Calculated properties

Task: estimate the HSE06 on r2SCAN+rVV10 geometries result for the 180° domain wall on the (10-10) plane in wurtzite AgI (the zigzag inversion boundary IDB*, at -3% biaxial strain across the polar axis) (remark: not checked against measurements; the cell's two walls may interact; sensitive to the k-mesh; a lower form on the path isn't counted).
Answer: domain wall energy density 127.6 mJ/m²

Task: estimate the LDA on r2SCAN+rVV10 geometries result for the 180° domain wall on (010) in polar orthorhombic (Pca21) HfO2 (with the tetragonal pattern reversed and the polar layers shifted by half a cell, strained across the polar axis by 0% along a and +1.5% along b) (remark: not checked against measurements; the cell's two walls differ).
Answer: domain wall energy density 346.7 mJ/m² and domain-wall migration barrier for a one-step shift of the whole wall, with O staying in its cation tetrahedron 315.4 mJ/m²

Task: estimate the DFT (PBEsol) result for the 180° domain wall on the (10-10) plane in wurtzite AlN (the zigzag inversion boundary IDB*) (remark: not checked against measurements).
Answer: domain wall energy density 252.2 mJ/m², domain-wall sideways-motion barrier per unit area (entire wall advancing one step) 491.5 mJ/m² and polarization jump across the domain wall 267.3 μC cm⁻²

Q: What does DFT (r2SCAN) give for the 180° domain wall on (010) in polar orthorhombic (Pca21) ZrO2 (with the tetragonal pattern reversed and the polar layers shifted by half a cell) (remark: not checked against measurements)?
A: The domain wall energy density is 237.9 mJ/m², the domain-wall migration barrier for a one-step shift of the whole wall, with O staying in its cation tetrahedron is 449.2 mJ/m² and the change of P across the DW, with O remaining inside its cation tetrahedron is 103.1 μC cm⁻².